1. GaAl7N8 (Cm), interstitial Ag, an ordered alloy, with the pure elements as reservoirs: rev-vdW-DF2 with HSE06 band edges (remark: a lower state may be missing; not checked against measurements) ΔHf (EF = E_VBM + Eg/2) 7.64 eV, most stable charge state with the Fermi level at midgap 1 e
2. MgZnSe2 (P-4m2), Ru on Mg's site, an ordered alloy, with the pure elements as reservoirs: r²SCAN+rVV10 with HSE06 band edges (remark: not checked against measurements) ΔHf (EF = E_VBM + Eg/2) 4.55 eV, most stable charge state with the Fermi level at midgap 0.00 e
3. α-stannous oxide, point defect Nb(Sn), with the pure elements as reservoirs: hybrid DFT (HSE06) (remark: an unsure finite-size correction; a hybrid suits this metal reservoir poorly; not checked against measurements) ΔHf (EF = E_VBM + Eg/2) -0.26 eV
4. luzonite Ga3AlAs4, point defect O(As), an ordered alloy, with the pure elements as reservoirs: r²SCAN with HSE06 band edges (remark: not checked against measurements) ΔHf (EF = E_VBM + Eg/2) -0.79 eV, most stable charge state with the Fermi level at midgap 1 e
5. cristobalite-like germanium diselenide (I-42d), point defect I(Se), with the pure elements as reservoirs: hybrid DFT (HSE06) (remark: not checked against measurements) ΔHf (EF = E_VBM + Eg/2) 1.07 eV, most stable charge state with the Fermi level at midgap 1 e, E_form at the VBM (q = +1) -0.15 eV, E_form at the VBM (q = -1) 2.79 eV
6. 2H-molybdenum ditelluride (P63/mmc), point defect Er(Mo), with the pure elements as reservoirs: r²SCAN+rVV10 with HSE06 band edges (remark: the guest's 4f shell is frozen; not checked against measurements) ΔHf (EF = E_VBM + Eg/2) -0.84 eV, most stable charge state with the Fermi level at midgap -1 e
7. tetragonal GaAlSb2 (P-4m2), point defect Pt(Ga), an ordered alloy, with the pure elements as reservoirs: rev-vdW-DF2 with HSE06 band edges (remark: a lower state may be missing; not checked against measurements) ΔHf (EF = E_VBM + Eg/2) 1.30 eV, most stable charge state with the Fermi level at midgap 0.00 e
8. ferroelectric lithium tantalate (R3c), point defect Bi(Ta), with the pure elements as reservoirs: r²SCAN with HSE06 band edges (remark: not checked against measurements) ΔHf (EF = E_VBM + Eg/2) 8.29 eV, most stable charge state with the Fermi level at midgap 0.00 e
9. monoclinic BiSbTe3 (P2/m), point defect B(Sb), an ordered alloy, with the pure elements as reservoirs: hybrid DFT (HSE06) (remark: an unsure finite-size correction; not checked against measurements) ΔHf (EF = E_VBM + Eg/2) 1.90 eV, most stable charge state with the Fermi level at midgap 0.00 e, E_form at the VBM (q = 0) 1.90 eV
10. monoclinic Al7BN8 (Cm), point defect Co(i), an ordered alloy, with the pure elements as reservoirs: r²SCAN with HSE06 band edges (remark: a lower state may be missing; not checked against measurements) ΔHf (EF = E_VBM + Eg/2) 2.89 eV, most stable charge state with the Fermi level at midgap 1 e
11. wurtzite beryllia (P63mc), point defect Ag(i), with the pure elements as reservoirs: rev-vdW-DF2 with HSE06 band edges (remark: a lower state may be missing; not checked against measurements) ΔHf (EF = E_VBM + Eg/2) 11.05 eV, most stable charge state with the Fermi level at midgap 1 e
12. cubic Mg3CdTe4 (P-43m), point defect Cr(Mg), an ordered alloy, with the pure elements as reservoirs: rev-vdW-DF2 with HSE06 band edges (remark: not checked against measurements) ΔHf (EF = E_VBM + Eg/2) 2.63 eV, most stable charge state with the Fermi level at midgap 0.00 e